First-principles data

rhombohedral potassium scandium oxide KScO₂ (R3̄m, No. 166), +3% [11̄00] uniaxial strain
functional: PBE
calculated Eg (direct): 4.064 eV

orthorhombic Hf₄ZrC₂N₃ (Imm2, No. 44), under biaxial strain of -0.5% in the (001) plane
functional: MACE-MPA-0 (machine-learned potential)
strain energy per atom: 1.112 meV per atom
half-trace of the in-plane stress tensor (compression negative): -2.972 GPa

hexagonal gallium niobium carbide GaNbC₂ (P6₃mc, No. 186)
functional: PBE
remark: without LO-TO splitting
highest optical phonon frequency at Γ: 806 1/cm

SnC (P63mc), +3% biaxial strain in the (0001) plane, other dimensions held
functional: LDA
calculated band-gap energy: 0.67 eV

orthorhombic SrCdOTe (Cmcm, No. 63)
functional: PBE
E_form: -1.29 eV per atom

hexagonal ordered W₀.₂₅Mo₀.₇₅Te₂ (P6̄m2, No. 187), +3% [0001] uniaxial strain
functional: rev-vdW-DF2
unit-cell edge length a: 3.528 angstrom
lattice parameter c: 28.99 angstrom
density: 7.929 g/cm^3
⟨dNN⟩: 2.734 angstrom
minimum distance from Mo to its nearest neighbors: 2.733 angstrom
longest Mo bond length in the first coordination shell: 2.733 angstrom

tetragonal manganese ruthenium indium carbide Mn₃Ru₃In₂C₂ (P4mm, No. 99)
functional: MACE-MPA-0 (machine-learned potential)
lowest zone-center optical phonon frequency (negative if imaginary): 74.07 1/cm

tetragonal copper tin zinc oxide CuSn₂ZnO₄ (P4mm, No. 99), at a pressure of 2 GPa
functional: optB86b-vdW
electronic DOS in a window of about ±0.2 eV centered on the Fermi energy: 0.223 states/eV per atom

tetragonal ordered Ga₀.₅Al₀.₅As (P4̄m2, No. 115), (001) biaxial strain, ε∥ = -4.5%, ε⊥ = 0
functional: GFN1-xTB (tight binding)
strain energy per atom: 45.59 meV per atom
half-trace of the in-plane stress tensor (compression negative): -7.988 GPa

Ag2S (Cmcm)
functional: PBEsol+U
remark: doubtful: it relaxed to a cell whose proportions differ from the given one's by over 8%
incompressibility: 33 GPa

monoclinic ordered Sn₀.₅Ge₀.₅Te (Pm, No. 6)
functional: PBEsol
E_form: -0.18 eV per atom

BaSrW2O8 (I-4), +1.5% biaxial strain in the (001) plane
functional: PBEsol
calculated band-gap energy: 4.45 eV

rhombohedral ordered Cd₀.₅Zn₀.₅Te (R3m, No. 160)
functional: PET-OMat-S (machine-learned potential)
incompressibility: 37 GPa

Mo6AlPt (Pm-3)
functional: WC
electronic DOS in a window of about ±0.2 eV centered on the Fermi energy: 0.604 states/eV per atom

ZrN (Fm-3m), on the lattice of TiN
functional: PBEsol
incompressibility: 665 GPa
measured: unstrained ZrN (cubic rocksalt, Fm-3m): bulk modulus = 249 GPa

trigonal tin cadmium oxide SnCd₅O₆ (P31m, No. 157)
functional: PBEsol+D3(BJ)
remark: doubtful: it includes the strain energy of another functional's geometry
E_form: -1.05 eV per atom